formula; symmetry; system; functional; average outward breathing displacement of the defect's nearest neighbours [Å]; largest displacement magnitude among host-lattice atoms [Å]
Zn8S4Se3Te; P3m1; Va_S^{0} (site 3 of 4), calculated in a cell of 48 atoms; HSE06; -0.039; 0.747